DFT results

## NaCoMn₂S₄ (space group No. 31)
r²SCAN results
E_f: -0.93 eV per atom

## OsNbO4 (space group P21/c)
r²SCAN results
E_f: -1.96 eV per atom

## Sr₂InAlO₅ (space group No. 57)
r²SCAN results
E_f: -2.82 eV per atom

## Ca₃Y₇Co₉RuC₁₀ (space group No. 3)
r²SCAN results
E_f: -0.23 eV per atom

## SrFe2O5 (space group Pmc21)
r2SCAN+U results
E_f: -1.65 eV per atom

## NiFeHfO₅ (space group No. 9)
r2SCAN+U results
E_f: -2.15 eV per atom

## MgZrWN₄ (space group No. 62), non-spin-polarized
r²SCAN results
E_f: -0.99 eV per atom

## Tl₄In₂Se₅ (space group No. 14)
HSE06+D3 results
E_f: -0.52 eV per atom